First-principles data

Calculations on TiMn2Ga (Fm-3m) with DFT (r2SCAN) (remark: doubtful) yield a crystal density of 6.601 g/cm3, a mean NN distance of 2.649 Å, a lattice constant a of 6.117 Å and an average distance from the Mn site to its 8 nearest neighbors of 2.649 Å.